First-principles data

amorphous Si19Te81
functional: r2SCAN with HSE06's shift
remark: a learned potential made the glass
optical constant n at 1550 nm: 3.700

melt-quenched amorphous GeTeSeS (atomic ratio Ge:Te:Se:S = 14:34:30:22)
functional: r2SCAN with HSE06's shift
remark: a learned potential made the glass
optical constant n at 1550 nm: 3.126

melt-quenched amorphous GeAsSe (atomic ratio Ge:As:Se = 35:26:39)
functional: r2SCAN with HSE06's shift
remark: a learned potential made the glass
optical constant n at 1550 nm: 3.436

amorphous Ge34S55Te11
functional: r2SCAN with HSE06's shift
remark: a learned potential made the glass
optical constant n at 1550 nm: 2.382

amorphous Ge19Te54Se27
functional: r2SCAN with HSE06's shift
remark: a learned potential made the glass
optical constant n at 1550 nm: 3.611

melt-quenched amorphous InGeTe (atomic ratio In:Ge:Te = 11:11:78)
functional: r2SCAN with HSE06's shift
remark: a learned potential made the glass
optical constant n at 1550 nm: 4.467

melt-quenched amorphous GeSbSe (atomic ratio Ge:Sb:Se = 14:14:72)
functional: r2SCAN with HSE06's shift
remark: a learned potential made the glass
optical constant n at 1550 nm: 2.752

amorphous Ge37In5Te58
functional: r2SCAN with HSE06's shift
remark: a learned potential made the glass
optical constant n at 1550 nm: 4.543